Simulation summary

1. Gd4IrNi6Si6 (Im-3m): PBE+U average volume per atom 16 Å³ per atom
2. monoclinic La₄CuAlO₈ (C2/m), (010) biaxial strain, ε = +2.4%: PBE+U (remark: doubtful) average electron effective mass 1.81 m_e
3. tetragonal Hf₂SnSiO₈ (I4̄m2), (100) biaxial strain, ε = -2%: HSE06@PBE calculated electronic band gap 5.3 eV
4. tetragonal TaOsInZn (P4mm), under 8 GPa: DFT (PBEsol) unit cell dimension a 3.080 Å, lattice parameter c 6.535 Å, density 14.77 g/cm3, avg. NN distance rNN 2.624 Å, avg. NN distance at the In site (14 neighbors) 2.983 Å
5. trigonal Al₄TeSe₂S (P3m1): PBE+D3(BJ) reciprocal of the direction-averaged inverse hole effective mass 0.312 m_e
6. orthorhombic TiW₃ (Ama2): DFT (r2SCAN) density 15.39 g/cm3, avg. NN distance rNN 2.596 Å, unit cell dimension a 5.090 Å, b-axis length 7.137 Å, lattice parameter c 7.119 Å, avg. NN distance at the Ti site (14 neighbors) 2.939 Å
7. K2FCl (P4/mmm): DFT (PBEsol) softest optical mode frequency at q = 0 (negative if unstable) -78.49 cm⁻¹
8. rock salt PbTe, (001) plane strained biaxially by +2%, remaining dimensions unchanged: SevenNet-0 (machine-learned potential) E_strain 8.800 meV atom⁻¹, average in-plane stress (tensile positive) 1.900 GPa